Q: What does LAK on r²SCAN geometries give for an O atom (bonded to 1 Ga and 2 Zn; 2.77 Å from the defect) at an O vacancy (charge 0; the missing O was bonded to 1 In, 1 Ga and 1 Zn; nearest metals Ga at 1.7 Å, Zn at 1.7 Å, In at 2.9 Å, Ga at 3.1 Å and Ga at 3.2 Å) in amorphous In-Ga-Zn-O (In:Ga:Zn = 1:2:1) (remark: such values missed their lab check; a learned potential made the glass; includes a lasting rearrangement of the glass)?
A: The ¹⁷O C_Q is 4.25 MHz.

Q: What does HISS give for Ga-on-Si substitution near the Si3N4/polar GaN interfaces (2.8 Å into the amorphous Si3N4 from interface 2, the N face, (000-1), of GaN against Si3N4, at a site bonded to 4 N, Fermi level at the VBM of GaN, against α-Ga and Si) (remark: one site in one model; a hybrid's energy for a metal is a doubtful reference; not checked against measurements)?
A: The ΔE_f, charge state 0 is 3.45 eV and the ΔE_f, charge state -1 is 4.60 eV.

Q: What does HISS give for an O vacancy near the interface between amorphous HfO2 and monolayer WS2, HfO2 on top (3-coordinate site (bonded to Hf) in a-HfO2, 5.1 Å away from interface 2, electron chemical potential at the single-layer WS2 VBM, O2 molecules as reservoir) (remark: one site in one model; the defect moves or rebonds away from this site; not converged with the cell's size; a lower structure may be missing; not checked against measurements)?
A: The ΔE_f, charge state +2 is -0.98 eV.

Q: What does transition-state theory on rev-vdW-DF2//r²SCAN+rVV10 give for the ligand transfer F* + B(CH3)3 → CH3* + BF(CH3)2, which hands CH3 to a top Si atom (originally bonded to 3 O and 1 F) on crystalline SiO2 in the α-cristobalite form, (101) face, with 4.9 F atoms/nm² (surface unit cell of 1.63 nm²) (remark: r2SCAN+rVV10 missed its lab check on barriers)?
A: The log10 of the rate of passing over the activation barrier in s⁻¹ per available site, gas reactant at 1 Torr, 150 °C is -19.6, the log10 of the rate of passing over the activation barrier in s⁻¹ per available site, gas reactant at 1 Torr, 250 °C is -16.0, the log10 of the rate of passing over the activation barrier in s⁻¹ per available site, gas reactant at 1 Torr, 350 °C is -13.6, the log10(k/s⁻¹) from the adsorbed state at 150 °C is -10.8, the log10(k/s⁻¹) from the adsorbed state at 250 °C is -6.8 and the log10(k/s⁻¹) from the adsorbed state at 350 °C is -4.1.